At the HSEsol level, the (11-20) surface of GaAlSbAs in R3m (8.3 Å film) shows a calculated lowest direct band-gap energy E_dir of 1.727 eV.
According to SevenNet-l3i5+D3(BJ) (machine-learned potential), an ultrathin sheet of Ga4SSe3 has a ΔE_mix vs. isostructural 2D GaSe and 2D GaS of 2.565 meV atom⁻¹.
According to PBE+D3(BJ), P substituting for S (site 1 of 2) in GeSSe in P3m1 (25% P) has a density of states within about 0.4 eV of the Fermi energy of 0.279 states/eV per atom.
According to DFT (PBE), C3NbTa2 in P-3m1 (remark: without LO-TO splitting) has a highest-frequency Γ mode without LO–TO splitting of 650 1/cm.
According to hybrid DFT (HSE06), KLaO6Zr2 in I-42m has a calculated electronic band gap of 5.26 eV.
According to hybrid DFT (HSE06), a sheet of SnPt2S2Te4 has an E_vac − E_VBM of 5.73 eV.
According to AM05, CrMo2N6Ti3 in P-6 has a density of states within about 0.4 eV of the Fermi energy of 0.309 states/eV per atom, a near-EF spin polarization of 4.90 % and a highest spin magnetic moment among all atomic sites of 0.107 Bohr magnetons.
At the DFT (PBE) level, TiSn2O6 in C222 shows a highest Γ-point phonon frequency of the simulation cell of 916.7 1/cm.